DFT (PBEsol) run on NpGa3 [P4/mmm], under uniaxial strain of +2.25% in the [110] direction (remark: not the ground state) finished: magnetic moment = 0.00 Bohr magnetons per atom
vdW-DF2 run on Sc4CoZnAlGa [R3m] finished: magnetic moment = 0.08 Bohr magnetons per atom
rev-vdW-DF2 run on Cs2AsGeH [P2_1/m] finished: cell volume per atom = 31.2 A^3/atom
DFT (r2SCAN) run on ordered La4ScSbSe0.5S1.5 [C2/m] finished: cell volume per atom = 30.0 A^3/atom
DFT (r2SCAN) run on MoNi3Ge2Si2 [Amm2] finished: density of states within about 0.2 eV of the Fermi energy = 0.538 states/eV per atom
HSEsol run on Cd7BeS6Se2 [P3m1] finished: calculated lowest direct band-gap energy E_dir = 1.535 eV
PET-OMAD-S (machine-learned potential) run on Hf4Pt2In5 [P2/m] finished: polycrystalline shear modulus in the Voigt-Reuss-Hill approximation = 47.18 GPa, aggregate Young's modulus Y (VRH) = 121.8 GPa, ν_VRH = 0.291, polycrystalline longitudinal elastic wave velocity vl = 3.602 km s⁻¹, transverse elastic wave velocity in the polycrystal = 1.954 km s⁻¹, elastic Debye temperature θD = 237.2 K
DFT (r2SCAN) run on NbTa2SiC4 [P3m1] finished: volumetric mass density = 8.391 g/cm³, mean nearest-neighbour distance = 2.004 angstrom, unit-cell parameter a = 3.297 angstrom, unit-cell edge length c = 11.16 angstrom, mean distance between the niobium site and the 4 closest atoms = 2.099 angstrom
PET-OMat-S (machine-learned potential) run on ordered Mg0.2Hg0.4Zn0.4Te [C222_1] finished: transverse elastic wave velocity in the polycrystal = 1.653 km s⁻¹, elastic Debye temperature θD = 170.8 K
r2SCAN+D3(BJ)-ATM run on C8H6N2S6 [P2_1/c], at 1 GPa finished: electron effective mass m* = 0.60 m_0
MACE-MPA-0 (machine-learned potential) run on Pb3Sb2O8 [C2/m] (remark: doubtful: it includes the strain energy of another functional's geometry) finished: formation enthalpy = -1.32 eV per atom
DFT (r2SCAN) run on TiZrNiSi3 [Amm2] finished: density of states within about 0.2 eV of the Fermi energy = 0.529 states/eV per atom